First-principles data

layered hexagonal (held flat) AlN with B on 8.33% of the cation sites and Y on 8.33% of the cation sites, stress-free, one quasi-random Al40B4Y4N48 cell
functional: r2SCAN+rVV10
remark: not checked against measurements
energy referenced to the wurtzite polymorph: 271.7 meV per formula unit

alpha-quartz GeO2, complex formed by Al at the Ge position and a H interstitial, charge 0, C1 symmetry, local vibrational mode: the 6th highest of 6, in a phonon gap
functional: r²SCAN
remark: may lie within the host's longitudinal optical band
KE(defect Al)/KE(mode): 0.14
fraction of the mode's kinetic energy on an O atom 1.72 Å from the defect's Al (larger fraction of 2 such atoms): 0.13
proportion of the vibrational mode's kinetic energy carried by an O neighbour 1.72 Å away from the Al of the defect (lesser share of 2 such neighbours): 0.13
fraction of the mode's kinetic energy on a nearby Ge atom (largest contribution among 3 such atoms): 0.09
fraction of the mode's kinetic energy on a nearby Ge atom (2nd largest contribution among 3 such atoms): 0.06
mode kinetic energy fraction on the 3rd-largest contributor of 3 nearby Ge atoms: 0.03

bixbyite Y2O3, Y vacancy, at the Y site with 6 O neighbors (average distance 2.28 Å), spin moment 0 μB in the -1 charge state and 1 μB in the -2 charge state, with the -1 charge state in a metastable structure
functional: HISS
remark: one charge is never the lowest (negative U); a lower electronic state was found; one charge would lose its carrier to a band; the host itself traps this carrier about as well; this method missed its lab check
(1−/2−) level relative to the valence band maximum: -0.60 eV
(1−/2−) level's depth below the conduction band minimum: 7.02 eV

Mn-doped Σ11(113)[1-10] symmetric tilt grain boundary in bcc Mo, replacing Mo, 1.01 solute atoms per nm²
functional: PBEsol + Landauer transport
remark: the same calculation in r2SCAN missed its lab check on pure metals' clean boundaries; what a magnetic solute adds depends strongly on the functional; the functionals differ on the solute's moment; may not be converged; its magnetic state is unsure
additional specific resistance due to the solute: 0.021 fΩ m²
RA product: 0.837 fΩ m²
average probability of electron reflection: 51.3 %
G/A (Landauer): 0.6131 ×10¹⁵ S/m²

α-cristobalite SiO2(101) with 4.9 single silanols per nm², reaction O-P(NMe2)2* + H2O → O-P(NMe2)(OH)* + HNMe2 (co-reactant's ligand exchange; following O-H* + P(NMe2)3 → O-P(NMe2)2* + HNMe2; the grafted P is bonded to one O of the surface), 1.63 nm² cell
functional: transition-state theory on HSE06-D3(BJ)//r2SCAN+rVV10
remark: r2SCAN+rVV10 missed its lab check on barriers; a higher saddle may lie on the way; a lower path may exist
log_10 r for barrier crossing from the gas phase (r in s⁻¹ per unoccupied site, p = 1 Torr, T = 100 °C): -12.0
log_10 r for barrier crossing from the gas phase (r in s⁻¹ per unoccupied site, p = 1 Torr, T = 200 °C): -8.8
log_10 r for barrier crossing from the gas phase (r in s⁻¹ per unoccupied site, p = 1 Torr, T = 300 °C): -6.7
log_10 r for barrier crossing from the gas phase (r in s⁻¹ per unoccupied site, p = 1 Torr, T = 400 °C): -5.2
log10 k for the surface reaction of the adsorbed reactant (k in s⁻¹, 100 °C): -10.8
log10 k for the surface reaction of the adsorbed reactant (k in s⁻¹, 200 °C): -5.6

amorphous indium zinc oxide with an atomic In:Zn ratio of 1:3, O atom (bonded to 4 Zn; 3.81 Å from the defect) at two interstitial H from a split H2 (charge 0; as one H on metal and a hydroxyl; the metals nearest to either H are Zn at 1.6 Å, Zn at 2.3 Å, Zn at 2.4 Å, Zn at 2.4 Å and Zn at 2.6 Å)
functional: r²SCAN
remark: such values missed their lab check; a learned potential made the glass
¹⁷O quadrupole coupling constant (C_Q): 0.82 MHz
η_Q: 0.85

perovskite SrZrO3:Hf (2 Hf_Zr per 8 f.u.), single SQS cell, stress σ = 0, SG P21/m, pseudocubic setting with a ≤ b ≤ c
functional: LDA
remark: not checked against measurements
unit-cell dimension a: 4.042 Å
lattice parameter b: 4.055 Å
lattice parameter c: 4.055 Å
volume per f.u.: 66.45 Å^3
average bond angle at the anions bridging octahedra: 154.5 deg
maximum deviation from 90° of the angles between lattice vectors: 0.6 deg

aqueous Si-Si bond oxidation reaction Si(SiH3)(OH)2-SiH3 + HOCl (cluster model of silicon), concerted oxidation with 3 additional explicit waters, etchant concentration 1 mol L⁻¹
functional: LC-ωPBE-D3(BJ)/SMD//B3LYP-D4
remark: this method missed its lab check
relative Gibbs energy of the pre-reactive complex (25 °C, separated reactants as zero): 21.7 kJ mol⁻¹
Gibbs energy of the transition state relative to the separated reactants (2 Si-O bonds form, Si-Si breaks, O-Cl breaks and 2 H transfers, 25 °C): 76.4 kJ/mol
relative Gibbs energy of the post-reaction complex (25 °C, separated reactants as zero): -455.7 kJ mol⁻¹